## clean (110) surface of tungsten, surface W atom (bonded to 10 W, and to C of the adsorbate; level with the adsorbate-free surface's top heavy atom) beside the adsorbed product of the step Et* → CH2=CH2* + H* (earlier: Et is adsorbed alone), surface concentration Γ = 0.88 nm⁻²
r2SCAN+rVV10 results
remark: the product may have lower forms
minimum bond distance r_min(W–W): 2.69 Å
largest bonded W–W distance: 3.18 Å
tungsten–carbon bond distance to the adsorbate: 2.46 Å